EuCu<sub>4</sub>P<sub>3</sub> [P4/mmm] was studied in r2SCAN+U, where its paramagnetic Curie–Weiss temperature equals 37 K.

Experimentally, LaMnSi2 (TbFeSi2 type, Cmcm) has a Curie-Weiss temperature of 395 K. Within r2SCAN, LaMnSi2 [Pnma] is found to have a paramagnetic Curie–Weiss temperature of -98 K.

Co4AuAl5 [P4/mmm] was studied in r2SCAN (remark: The state that began with all its spins parallel has moments of quite other sizes, and lies 11 meV per spin above this order in r2SCAN, which is far less than in the model. So its spins don't follow the model, and none of these values can be relied on), where its paramagnetic Curie–Weiss temperature equals 13 K.

Ta<sub>5</sub>VSn<sub>2</sub> [P-4m2] was studied in r2SCAN, where its paramagnetic Curie–Weiss temperature equals 184 K.

Cr<sub>2</sub>ZnC [P6<sub>3</sub>/mmc] was studied in r2SCAN, where its paramagnetic Curie–Weiss temperature equals -190 K.

V<sub>6</sub>PdAl [Pm-3] was studied in r2SCAN (remark: The state that began with all its spins parallel has moments of quite other sizes, and lies 8.0 meV per spin above this order in r2SCAN, which is far less than in the model. So its spins don't follow the model, and none of these values can be relied on), where its paramagnetic Curie–Weiss temperature equals -59 K.

Within r2SCAN, NiIr<sub>2</sub>Pt [Pmm2] is found to have a paramagnetic Curie–Weiss temperature of 51 K.

Within r2SCAN, Zr<sub>2</sub>Cr<sub>3</sub>Fe [C2/m] is found to have a paramagnetic Curie–Weiss temperature of -988 K.

Ta<sub>2</sub>FePt [P4/mmm] was studied in r2SCAN, where its paramagnetic Curie–Weiss temperature equals 201 K and its largest spin-wave velocity equals 40 km s⁻¹.

Zr<sub>8</sub>Co<sub>3</sub>Au [C222] was studied in r2SCAN, where its paramagnetic Curie–Weiss temperature equals 97 K.

Within r2SCAN+U, K<sub>2</sub>EuGeSe<sub>5</sub> [P2<sub>1</sub>/c] is found to have a paramagnetic Curie–Weiss temperature of -0.94 K.

Within r2SCAN, MoMn<sub>4</sub>Al [F-43m] is found to have a paramagnetic Curie–Weiss temperature of -1260 K.

La<sub>6</sub>CoZnIn<sub>2</sub> [R-3] was studied in r2SCAN, where its paramagnetic Curie–Weiss temperature equals -81 K.

Mn3Cr3O8 [C2/m] was studied in r2SCAN, where its paramagnetic Curie–Weiss temperature equals -238 K.

Within r2SCAN, Ta<sub>3</sub>CrAl<sub>2</sub>C<sub>2</sub> [P3m1] is found to have a paramagnetic Curie–Weiss temperature of 271 K.

Within r2SCAN, Cu<sub>3</sub>NiO<sub>6</sub> [Cmmm] is found to have a paramagnetic Curie–Weiss temperature of 40 K.